Hg3SbBr2Cl (Pm) by r²SCAN+rVV10 → total magnetic moment per atom 0.0 μB/atom
cadmium zinc oxide (CdZn2O3) (Cmc2_1), (310) face by DFT-r2SCAN → γ_surf 1.0 J/m^2
CdAlSbTe (R3m) by HSEsol → enthalpy of formation -0.4 eV/atom
barium nickel oxide (BaNi4O8) (R-3m) by r²SCAN+U, with HSE06's ε∞ → max. Gamma-point phonon frequency (incl. LO/TO splitting) 670 cm^-1, highest principal index of refraction 2.67